Calculated properties

PBEsol on HSE06 geometries gives a phosphorus-on-nitrogen substitution neighboring a lithium-on-gallium substitution in alpha-GaN (charge +1, spin 1/2, about C1 symmetry, nucleus: N with 1 P at 1.75 Å, 2 Ga at 1.99 to 2.00 Å and 1 Li at 2.00 Å, 1.75 Å from the atom with the most spin) (remark: this charge is never the stable one) an isotropic ¹⁴N hfcc of 0.62 MHz, an axial part b of the ¹⁴N hyperfine interaction (A∥ = a_iso + 2b) of 2.76 MHz, a ¹⁴N nuclear quadrupole coupling constant of 2.73 MHz and a site spin magnetisation (Voronoi-cell integration) of 0.053 electrons.
PBEsol ΔSCF on HSE06 geometries predicts that a Si atom (bonded to 3 O at 1.60 to 1.63 Å and 1 Si at 2.37 Å; 1.3 Å from the defect's centre; 4.0 Å into the amorphous SiO2 from the interface) at an O vacancy (charge 0; 4.6 Å into the amorphous SiO2 from the interface) in a stack of m-HfO2(001) on a-SiO2 (remark: atoms' shifts narrowly missed their lab check; one small model of the interface; the frozen core made Si's shifts 12% too large in test molecules) has a Si 2p CLS vs. the same atom with the defect absent of -0.69 eV, an initial-state term of ΔE_B(Si 2p) relative to the same atom in the defect-free model of -0.29 eV and a final-state relaxation contribution to the Si 2p BE shift vs. the same atom with no defect of -0.40 eV.
harmonic transition-state theory on RPBE//rev-vdW-DF2 predicts that the reaction SiH3N(CH3)2* → SiH2N(CH3)2* + H* on Co/Si-terminated CoSi(100) precovered with 1.9 (Cp) per nm² (1.56 nm² cell) (remark: it may split as it lands; may be too fast, as any rise to the separated fragments isn't counted) has a log10 k_fwd (s⁻¹) at 200 °C of 13.0, a log10 k_fwd (s⁻¹) at 300 °C of 13.0 and a log10 k_fwd (s⁻¹) at 400 °C of 13.1.
HSE06//r2SCAN+rVV10 gives initially bare Si(111), with adatoms and rest atoms (2×2), after adsorbing 2.6 Cl per nm² (1.53 nm² cell) (remark: a rebuilt layer, which a real surface needn't reach; r2SCAN+rVV10 missed its lab check on level shifts) a VBM of the upper half of the slab vs. vacuum of -5.27 eV and an E_CBM − E_vac for the slab's top half of -4.36 eV.
HSE06 on r2SCAN geometries predicts that an O atom (bonded to 1 In, 1 Ga and 1 Zn; 2.78 Å from the defect) at interstitial H (charge -1; as H on metal; nearest metals Ga at 1.6 Å, Zn at 2.6 Å, Ga at 2.8 Å, Zn at 2.9 Å and In at 3.0 Å) in amorphous In-Ga-Zn oxide (In:Ga:Zn = 1:2:1) (remark: such values missed their lab check; a learned potential made the glass; usually not the lowest form at this charge; includes a lasting rearrangement of the glass) has a NQCC C_Q for ¹⁷O of 5.48 MHz.
HSE06 on r2SCAN+rVV10 geometries predicts that La-doped layered hexagonal ZnO with charge-compensating cation vacancies (La on 12.5%, vacancies on 6.25% of cation sites), layers held flat (fully relaxed, single Zn39La6O48 SQS) (remark: this method missed its lab check) has a theoretical energy band gap (counting any defect levels) of 2.8 eV.
DD-r2SCAN predicts that a hafnium-on-silicon substitution neighboring a carbon-on-silicon substitution in alpha-quartz SiO2 (P3221) (charge-state-specific ground-state geometry) (remark: not checked against measurements) has a defect relaxation volume in charge state +1 at E_F = E_VBM of 14.4 Å^3 and a defect relaxation volume in charge state +1 at E_F = E_CBM of 35.1 Å^3.
r2SCAN+rVV10 predicts that a rearranged form of hydroxylated tetragonal SrTiO3(001), SrO-ended, with OH that bridge two Sr and lattice OH, after replacing 0.8 OH per nm² by F (1.21 nm² cell) (remark: from a provisional projection) has an average Sr-O back-bond ICOHP before surface modification (bonds that stay intact, surface Sr that receives 1 added F) of -0.72 eV and an ICOHP_avg,after of retained Sr–O back bonds for surface Sr coordinated by 1 added F of -0.71 eV.
r2SCAN+rVV10 gives zinc blende AlN co-doped with 4.17% In and 4.17% La on the cation sites (fully relaxed, single Al44In2La2N48 SQS) a mean Al charge state from Bader partitioning, positive for electron loss of 2.49 e, a mean La charge state from Bader partitioning, positive for electron loss of 1.79 e, a mean In charge state from Bader partitioning, positive for electron loss of 1.51 e and a mean N charge state from Bader partitioning, positive for electron loss of -2.42 e.
r2SCAN-D4/SMD//B3LYP-D4 gives the aqueous cleavage of the Si-N bond of SiF3-N(SiH3)2 (a cluster model of silicon nitride) by acid hydrolysis with H3O⁺ (2 further explicit waters, etchant at 1 mol/L, associative path) (remark: this method missed its lab check; ωB97M-V's Si-N barriers are far below those from measured etch rates) an activation free energy at 25 °C (largest rise from the reactants or any earlier minimum) of 68.7 kJ/mol and a log10 of the per-bond transition state theory rate in s⁻¹ at 25 °C in 1 M etchant of 0.8.
r2SCAN+rVV10 on r2SCAN geometries predicts that interstitial Mo in amorphous Al3O3N (charge state q = +2, electron chemical potential at midgap, average over the cells' most stable sites) (remark: not checked against measurements; a learned potential made the glass) has an incorporation energy with respect to bulk Mo of 3.06 eV and an insertion energy relative to an isolated Mo atom of -2.92 eV.
optB88-vdW//rev-vdW-DF2 gives CH3CH(CH3)NCH2* → CH3CH(CH3)NCH* + H* on the Ni/Si-terminated NiSi(010) surface (lattice parameters b < a < c) (remark: not checked against measurements) a Δ_rE for separately adsorbed species of 0.19 eV.
rev-vdW-DF2 predicts that the reaction cyclo[C(CH3)(SiH2)CHCHCHCH]* → cyclo[C(CH3)(SiH)CHCHCHCH]* + H* on Sc/Si-terminated ScSi(010) (axes c < a < b) (remark: this method missed its lab check) has a reaction barrier measured from the adsorbed reactant of 0.54 eV.
HSE06 on r2SCAN geometries gives Si (Fd-3m) with Cd on 3.12% of the Si sites (1.5×10²¹ cm⁻³) (periodic array of neutral dopants, at the undoped r2SCAN lattice, no spin-orbit coupling) (remark: not checked against measurements; unreliable, as the coarse k-mesh may polarize the carriers falsely; its carriers are neither clearly free nor bound) a spin magnetic moment per dopant atom of 2 Bohr magnetons, an on-site magnetic moment of cadmium of 0.20 Bohr magnetons and a magnetic moment on the neighbours of Cd of 0.41 Bohr magnetons.
LC-ωPBE-D3(BJ)/SMD//B3LYP-D4 predicts that the aqueous oxidation of the Ge-Si bond of Ge(OH)-Si at a corner of a ten-atom cage cut from silicon and capped with H, as on a (111) face, with Si elsewhere (a cluster model of SiGe) by H2O2 (microsolvated by 3 additional H2O, etchant at 1 M, multistep oxidative route, not the lowest identified) (remark: this method missed its lab check; ωB97M-V's barriers for Ge and SiGe are far above those from measured etch rates) has an activation free energy at 25 °C (largest rise from the reactants or any earlier minimum) of 122.9 kJ/mol.
rev-vdW-DF2 with HSE06 band edges gives a magnesium-on-barium substitution in rhombohedral BaTiO3 (using elemental reference phases for the atomic chemical potentials) (remark: not checked against measurements) a formation energy with the Fermi level at midgap of 2.78 eV and a preferred defect charge q with the electron chemical potential at mid-gap of 0.00 e.
PW6B95-D3(BJ)//ωB97X-D3(BJ) gives the homogeneous gas-phase protolytic reaction between ReF6 and HCl producing ReClF5 and HF (remark: the same calculation in ωB97M-V missed its lab check on activation energies; strong spin-orbit coupling is left out) an activation enthalpy at 298 K relative to the separated reactants on the doublet surface of 91.9 kJ/mol.
r2SCAN+rVV10 predicts that a single Ti adatom at an A step (with a square microfacet) of Co(0001) (remark: this method missed its lab check on metal adatoms) has an adsorption energy at the step foot, relative to the free atom (negative = bound) of -5.410 eV.
PBEsol (partly with r2SCAN force constants) + T-matrix and Boltzmann transport gives a barium-on-gallium substitution in β-Ga2O3 (C2/m) (tetrahedrally coordinated Ga site, charge state -1, free-carrier scattering neglected, defect concentration 1 × 10²⁰ cm⁻³, directionally averaged) (remark: the same calculation in r2SCAN missed its lab check on dopants that give free carriers; the defect's scattering is probably a little low; probably a little high, from the phonon mesh) a reduction in lattice thermal conductivity at 300 K of 40 % and a thermal resistivity increment ΔW (300 K) of 40 m K/kW.
r2SCAN+rVV10//rev-vdW-DF2 predicts that MoOF4* on C2H5-precovered Mo(110), 3.6 C2H5 nm⁻² (A = 1.12 nm²) (remark: the same calculation in rev-vdW-DF2 missed its lab check on clean surfaces; the layer rearranges into a higher form than its reference, and a lower one may exist; it may split as it lands) has an adsorption energy (negative values indicate binding) of -4.26 eV and a change in adsorption energy relative to the clean surface (positive = weaker binding) of -0.06 eV.
r2SCAN predicts that an O atom (bonded to 2 Ga and 1 Zn; 3.03 Å from the defect) at an O vacancy with one H 2.3 Å away (charge -1; as H on metal; the missing O was bonded to 2 Ga and 1 Zn; the metals nearest to the vacant site are Zn at 1.2 Å, Ga at 1.7 Å, Ga at 2.5 Å, Ga at 3.0 Å and Ga at 3.1 Å) in amorphous gallium-zinc oxide (2:1 Ga:Zn) (remark: not checked against measurements; a learned potential made the glass; metals trap two of the electrons; without the cell's charged background, about 0.2 eV higher per unit of positive charge; with the core hole its sign may differ) has an initial-state chemical shift of the O 1s binding energy from its mean in the defect-free film of 0.08 eV and an initial-state O 1s core-level shift (CLS) from the same atom's binding energy in the pristine structure of -0.02 eV.
binary-encounter-Bethe (BEB) theory on G0W0 levels//ωB97X-D3(BJ) predicts that gaseous CdCl2 (name: cadmium dichloride) (remark: not checked against measurements) has an energy of the electron-impact ionisation cross-section maximum of 72 eV.
ωB97X-D3(BJ) gives gaseous SiHBrClSiBr3 a magnitude of the dipole moment of 0.76 D.
LAK on r2SCAN geometries gives a Ga atom (bonded to 4 O; 3.29 Å from the defect) at an O vacancy holding two H (charge 0; as two H on metals; the missing O was bonded to 1 In and 2 Ga; nearest metals Ga at 2.0 Å, Ga at 2.1 Å, In at 2.4 Å, In at 2.9 Å and Ga at 3.6 Å) in amorphous In-Ga oxide (In:Ga = 2:1) (remark: such values missed their lab check; a learned potential made the glass) a NQCC C_Q for Ga-71 of 14.8 MHz.
r2SCAN+rVV10 predicts that the ligand transfer F* + SOCl2 → Cl* + SOFCl, which hands Cl to a top Ga atom (originally bonded to 5 F) on GaF3(01-12) at its fivefold site (2.01 nm² cell) (remark: this method missed its lab check on barriers; a more strongly bound state lies off this path; the barrier may be largely the molecule's release from another site; the ligand ends on another atom) has a maximum energy climb along the path through desorption, from any state to a later one of 1.16 eV.
TASK on r2SCAN geometries gives P-4m2 InAlP2 doped with 1.4×10^21 cm^-3 Se on P sites (6.25% substitution) (ordered alloy, neutral dopants in a periodic supercell, undoped r2SCAN lattice parameters, without SOC) (remark: the same calculation in HSE06 missed its lab check; the band edge that is followed isn't the host's outermost in this method) a theoretical bandgap shift of the undoped host with the same number of added electrons and a uniform compensating background of -0.070 eV.
HSE06 on r2SCAN geometries predicts that an O atom (neighbours Ga at 1.88 Å (which has 4 O), Ga at 1.89 Å (4 O), Zn at 1.99 Å (4 O); 2.38 Å from the defect) at an O vacancy holding one H (charge +1; as H on metal; the missing O was bonded to 2 Ga and 2 Zn; nearest metals Ga at 1.8 Å, Ga at 2.1 Å, Zn at 2.4 Å, Zn at 2.4 Å and Zn at 3.5 Å) in amorphous gallium-zinc oxide (1:1 Ga:Zn) (remark: such values missed their lab check; a learned potential made the glass) has a NQCC C_Q for ¹⁷O of 6.35 MHz and an electric field gradient asymmetry parameter of 0.22.
r2SCAN gives Ga_Si at the Si core of the Lomer edge dislocation in SiC (F-43m) (Burgers vector 1/2⟨110⟩, line along ⟨110⟩, glide plane (001), core structure: 5/7 ring, one defect per 12.3 Å of line) (remark: this method missed its lab check in Si; the crystal between the cell's cores is strongly sheared) an E_b to the dislocation (q = -1, E_b > 0 attractive) of 0.74 eV and an E_b to the dislocation (q = 0, E_b > 0 attractive) of 0.92 eV.
harmonic transition-state theory on rev-vdW-DF2 predicts that the reaction Ti(CH3)2Cp2* → Ti(CH3)Cp2* + CH3* on Si-terminated C54-TiSi2(111) precovered with 2.8 (Cp) per nm² (A = 1.82 nm²) (remark: this method missed its lab check on clean surfaces' barriers; any barrier to entering the layer is left out; no saddle, and the path may rise further; may be too fast, as any rise to the separated fragments isn't counted) has a log₁₀ of the reaction probability per gas-surface collision at 300 °C, without blocking by the layer of -0.8.
harmonic transition-state theory on optB88-vdW//rev-vdW-DF2 predicts that the reaction (Cp)* → CHCHCHCHCH* on Si-terminated Mo5Si3(110) (remark: the same calculation in rev-vdW-DF2 missed its lab check on barriers) has a log10 k_fwd (s⁻¹) at 200 °C of 6.4, a log10 k_fwd (s⁻¹) at 300 °C of 7.5, a log10 k_fwd (s⁻¹) at 400 °C of 8.4 and a log₁₀ of the backward rate constant k_b (s⁻¹) at 300 °C of 4.6.
BEEF-vdW on rev-vdW-DF2 geometries predicts that an ordered monolayer of the carboxylic acid C12H25NO2 (R-COOH → RCOO* + ½ H2, R = 11-aminoundecyl) on W(110) (clean surface) (grafting density 4.04 molecules/nm², 2 per simulation cell) (remark: this kind of calculation missed its lab check; such changes were mostly too negative; a carboxylate has bent over, and binds through its carbon too) has a ΔWF upon coating of -2.10 eV.
DD-PBE0 on HSE06 geometries predicts that Mg on Si's site next to Ti on Si's site in beta-Si3N4 (P63/m) (charge -1, spin 1/2, about C1 symmetry, nucleus: Mg with 4 N at 1.93 to 2.02 Å, part of the defect, 2.02 Å from the atom with the most spin) has a ²⁵Mg quadrupolar coupling constant C_Q of 8.35 MHz and a site spin magnetisation (Voronoi-cell integration) of -0.001 electrons.